Simulation summary

trigonal GaAl5P6 (#157), +1% uniaxial strain along [11-20]; GW (G0W0@PBE); calculated smallest direct gap 2.896 eV